{"compound": "α-cristobalite SiO2(101) with 4.9 single silanols per nm²", "system": "band of the O-H stretch of OH bonded to Hf (the 3rd highest in wavenumber of 3 such; one mode per cell) at the reacting site before the step Hf-O-H* + Zr(NMe2)4 → Hf-O-Zr(NMe2)3* + HNMe2 (earlier: HfCl4 binds at O-H and loses Cl as HCl, then H2O replaces the grafted group's Cl with OH, releasing HCl (three times)), 1.6 nm² cell", "method": "r²SCAN+rVV10", "mean bond length ⟨r⟩ of the stretching bonds [Å]": 0.962, "Cartesian harmonic force constant k coupling the two atoms along their bond [eV/Å²]": 49.6}